Calculated properties

Compound, Space group, Case, Theory, Remark, Result
Y2C3N6, "C2/m, no. 12", -, SevenNet-0 (machine-learned potential), -, wavenumber of the lowest-lying optical phonon at the Brillouin zone centre (negative if imaginary) 99.80 cm⁻¹
LaPdSi, "P-6m2, no. 187", -, DFT (PBEsol), -, wavenumber of the lowest-lying optical phonon at the Brillouin zone centre (negative if imaginary) 93.24 cm⁻¹; phonon contribution to the basal-plane electrical resistivity at room temperature 42.67 μΩ·cm; e-ph resistivity at room temperature (I ∥ c) 178.0 μΩ·cm; electron-phonon coupling strength λ 0.969; electronic mean free path ℓ at room temperature 3.051 nm
Hf4CO, P2/m, -, hybrid DFT (HSE06), -, wavenumber of the lowest-lying optical phonon at the Brillouin zone centre (negative if imaginary) 84.37 cm⁻¹
In2Al3As5, "I-4m2, no. 119", under an applied pressure of 3 GPa, DFT (r2SCAN), -, wavenumber of the lowest-lying optical phonon at the Brillouin zone centre (negative if imaginary) 49.02 cm⁻¹
CsRbK2I4, "P2/m, no. 10", -, HISS, -, wavenumber of the lowest-lying optical phonon at the Brillouin zone centre (negative if imaginary) 25.92 cm⁻¹
LaPbSbO6, "P312, no. 149", -, MACE-MPA-0+D3(BJ) (machine-learned potential), -, wavenumber of the lowest-lying optical phonon at the Brillouin zone centre (negative if imaginary) 80.36 cm⁻¹
Cu4Si, I4/m, +2.25% uniaxial strain along [001], DFT (r2SCAN), -, wavenumber of the lowest-lying optical phonon at the Brillouin zone centre (negative if imaginary) 131.3 cm⁻¹
Au2InGaS4, "I-4, no. 82", -, DFT (r2SCAN), -, wavenumber of the lowest-lying optical phonon at the Brillouin zone centre (negative if imaginary) -44.12 cm⁻¹
Li2AlBSe4, "I-4, no. 82", -, hybrid DFT (HSE06), -, wavenumber of the lowest-lying optical phonon at the Brillouin zone centre (negative if imaginary) 84.64 cm⁻¹
RaAuOF, "P4/nmm, no. 129", -, PET-MAD-S 1.6 (machine-learned potential), doubtful: it relaxed to a cell whose proportions differ from the given one's by over 8%, wavenumber of the lowest-lying optical phonon at the Brillouin zone centre (negative if imaginary) 23.04 cm⁻¹
MnCo2Ge, "Fm-3m, no. 225", -, PET-OMat-S (machine-learned potential), -, wavenumber of the lowest-lying optical phonon at the Brillouin zone centre (negative if imaginary) 214.0 cm⁻¹
W2CuPt, "Pmmm, no. 47", -, MACE-MPA-0 (machine-learned potential), -, wavenumber of the lowest-lying optical phonon at the Brillouin zone centre (negative if imaginary) 56.54 cm⁻¹
Ca3TaN3, Cmcm, -, DFT (r2SCAN), -, wavenumber of the lowest-lying optical phonon at the Brillouin zone centre (negative if imaginary) 32.53 cm⁻¹
Zr3CuAu2Ga3Sn3, "P-1, no. 2", (010) plane strained biaxially by -1%, DFT (r2SCAN), -, wavenumber of the lowest-lying optical phonon at the Brillouin zone centre (negative if imaginary) 36.36 cm⁻¹
Cd2PbZnSTe3, "Amm2, no. 38", lattice fixed to that of Cd2HgZnSTe3, DFT (r2SCAN), -, wavenumber of the lowest-lying optical phonon at the Brillouin zone centre (negative if imaginary) -32.50 cm⁻¹
Cu4P, I4/m, on the lattice of Cu4As, DFT (r2SCAN), -, wavenumber of the lowest-lying optical phonon at the Brillouin zone centre (negative if imaginary) -47.93 cm⁻¹
NbPtGa, "F-43m, no. 216", -, DFT (PBEsol), -, wavenumber of the lowest-lying optical phonon at the Brillouin zone centre (negative if imaginary) 190.2 cm⁻¹; lattice thermal conductivity (κxx + κyy + κzz)/3 at room temperature 26.08 W m⁻¹ K⁻¹; isotropic average of the lattice thermal conductivity tensor at room temperature in the absence of isotopic disorder 26.59 W m⁻¹ K⁻¹
Mg2CdSc6Hg3, "Cmmm, no. 65", -, DFT (r2SCAN), -, wavenumber of the lowest-lying optical phonon at the Brillouin zone centre (negative if imaginary) 32.62 cm⁻¹
WGe2, I4/mmm, -, DFT (PBEsol), -, wavenumber of the lowest-lying optical phonon at the Brillouin zone centre (negative if imaginary) 171.4 cm⁻¹
ZnSc2O, "R3m, no. 160", -, MACE-MPA-0 (machine-learned potential), -, wavenumber of the lowest-lying optical phonon at the Brillouin zone centre (negative if imaginary) 105.4 cm⁻¹
ZrRhPdAu, Pmmm, -, BEEF-vdW, -, wavenumber of the lowest-lying optical phonon at the Brillouin zone centre (negative if imaginary) 109.8 cm⁻¹
LaCu2Zn2, "I4/mmm, no. 139", (110) plane strained biaxially by +2%, DFT (r2SCAN), -, wavenumber of the lowest-lying optical phonon at the Brillouin zone centre (negative if imaginary) 88.17 cm⁻¹
AlIn3P4, "P-43m, no. 215", -3% uniaxial strain parallel to [111], DFT (PBEsol), -, wavenumber of the lowest-lying optical phonon at the Brillouin zone centre (negative if imaginary) 61.78 cm⁻¹
Cs2YbCl4, "I4/mmm, no. 139", (001) plane strained biaxially by -0.75%, hybrid DFT (HSE06), -, wavenumber of the lowest-lying optical phonon at the Brillouin zone centre (negative if imaginary) 33.00 cm⁻¹